Compound	Symmetry	Functional	Remark	Energy of mixing from Ba2SnTiO6 and Sr2SnTiO6 in the P4/mmm structure [meV/atom]
BaSrSnTiO6	Pmmm, no. 47	GGA-PBEsol	doubtful: the cell and its end members may not have kept one structure	2.721